LaBi in Fm-3m | r²SCAN+rVV10 | density 7.94 g/cm³ | cohesive energy 4.69 eV/atom | states at Fermi level 0.078 per eV per atom
BiZr8 in Cmcm | r²SCAN | density 7.38 g/cm³ | energy above competing phases 90 meV/atom | cohesive energy 5.37 eV/atom | states at Fermi level 1.00 per eV per atom
Fe10O11 in P-1 | r²SCAN+U | density 5.57 g/cm³ | energy above competing phases 41 meV/atom
Cu2Ra2O5 in Pna2_1 | r²SCAN+U+rVV10 | density 7.07 g/cm³ | energy above competing phases 37 meV/atom
enargite-type Cu3PSe4 | r²SCAN | density 5.48 g/cm³ | energy above competing phases -18 meV/atom | cohesive energy 3.36 eV/atom
SrRbBr3 in Imma | r²SCAN+rVV10 | density 3.54 g/cm³ | energy above competing phases 45 meV/atom | cohesive energy 3.67 eV/atom
Al3TiTh2 in R-3m | revTPSS | density 7.67 g/cm³ | states at Fermi level 0.90 per eV per atom
Li2WO4-IV in C2/c | r²SCAN | density 6.04 g/cm³ | energy above competing phases 7 meV/atom | cohesive energy 5.63 eV/atom
CrTcOF5·4H2O in P2_1 | r²SCAN+U+rVV10 | density 3.22 g/cm³ | energy above competing phases 24 meV/atom
Cr2Zr in Cmcm | r²SCAN | density 6.50 g/cm³ | energy above competing phases 127 meV/atom | cohesive energy 4.09 eV/atom | states at Fermi level 0.75 per eV per atom; vs experiment: Cr2Zr (phase not stated): density = 6.8 g/cm³
Co4Y3 in Immm | r²SCAN | density 6.16 g/cm³ | energy above competing phases 22 meV/atom | cohesive energy 4.57 eV/atom | states at Fermi level 0.23 per eV per atom
ZnTe | r²SCAN+rVV10 | density 5.70 g/cm³ | cohesive energy 2.63 eV/atom; vs experiment: density = 5.72 g/cm³ (cubic, 298 K), cohesive energy = 2.25 eV per atom (298 K)